First-principles data

Ti3Al (I4/mmm) by DFT-PBEsol => formation energy from the elements -0.26 eV per atom; vs measured: Ti3Al (ε): formation enthalpy = -110 kJ/mol, or -0.286 eV/atom
Al$_3$NPAs (Imm2, No. 44), at 7.5 gigapascals by DFT-r2SCAN => mean atomic volume 16.0 A^3/atom
ordered BeZn$_{0.5}$Cd$_{0.5}$S$_2$ (Pc, No. 7), cell parameters taken from Be$_2$ZnCdSe$_4$ by HSEsol => theoretical E$_g$^dir 3.397 eV
Pb$_2$CdS$_3$ (Immm, No. 71) by DFT-r2SCAN => hole effective mass m$_h$* harmonically averaged over directions 0.297 m₀
Cd$_5$OTe$_4$ (I$\bar{4}$m2, No. 119) by DFT-r2SCAN => conduction-band effective mass 0.08 m₀
SrAuSi (P6$_3$/mmc, No. 194) by DFT-HSE06 (remark: doubtful: it includes the strain energy of another functional's geometry) => formation energy from the elements -0.61 eV per atom
AlB2-type TiB$_2$ (P6/mmm, No. 191) by DFT-PBEsol (remark: doubtful: two programs disagree under PBEsol) => 300 K lattice-scattering resistivity in the basal plane 5.955 μΩ cm, e-ph resistivity at 300 K (I ∥ c) 7.494 μΩ cm; vs measured: resistivity = 9 μΩ cm (C32 hexagonal), resistivity = 6.5 μΩ cm (single crystal, along c, 293 K)
BaCu$_2$P$_2$ (I4/mmm, No. 139) by TM (remark: doubtful: it includes the strain energy of another functional's geometry) => formation energy from the elements -0.56 eV per atom
Ru3Pt2Ni (P4/mmm) by DFT (LDA) => mean atomic volume 13.1 A^3/atom
RbScSe$_2$ (R$\bar{3}$m, No. 166) by DFT-PBEsol => formation energy from the elements -1.60 eV per atom
ordered Ge$_{0.25}$Si$_{0.75}$ (P3m1, No. 156), at 2 gigapascals by B1WC => theoretical E$_g$^dir 1.546 eV
LuCuOS (Cmme, No. 67) by DFT-HSE06 => theoretical E$_g$ 2.00 eV